DFT results

inverse weberite MnFeF5·2H2O; r²SCAN+U; hole mass (along a): 5.9 m_e; hole mass (along b): 8.7 m_e; hole mass (along c): 11 m_e
Mn3GeC in I4/mcm; r2SCAN; unscreened plasma energy of free electrons: 2.05 eV; least unscreened plasma energy over polarisations: 1.90 eV; lowest plasmon: 19.53 eV; sunlight absorbed by an opaque piece: 45 %; daylight through a 10 nm film: 24 %; width of hyperbolic range: 0.00 eV
CaMgB14 in Imma; r2SCAN; electron mass (along b): 0.29 m_e; electron mass (along c): 0.32 m_e; electron mass (along a): 0.45 m_e
LaScTe3 in Pnma; r²SCAN+rVV10; nearest neighbours (Sc–Te): 2.83 Å; nearest neighbours (La–Te): 3.32 Å
ScAu2In in Fm-3m; r2SCAN (remark: metallic, and in good metals electrons carry most of the heat); electronic thermal conductivity by Wiedemann Franz at 300 K: 32 W/(m K); bulk over shear modulus: 4.61; longitudinal sound speed: 3.54 km/s; transverse sound speed: 1.45 km/s; mean sound speed: 1.64 km/s; Debye temperature: 183 K; minimum lattice thermal conductivity: 0.50 W/(m K)
Y2NiN2 in I4/mmm; r2SCAN; absorption of a small sphere in water (400 to 700 nm): 20 μm²/μm³; absorption of a small sphere in water (700 to 1350 nm): 12 μm²/μm³
Sc9Al3O2 in P-3m1; r2SCAN; states at the Fermi level per eV per atom of its element (Sc 3d): 0.85; states at the Fermi level per eV per atom of its element (Al 3p): 0.071; states at the Fermi level per eV per atom of its element (O 2p): 0.045
descloizite (lead zinc vanadate hydroxide); r2SCAN; energy above hull: 0.0 meV/atom; cohesive energy: 4.75 eV/atom; density: 6.21 g/cm³; formation energy with spin-orbit coupling: -1.877 eV/atom; vs lab value: density = 6.2 g/cm³ (descloizite)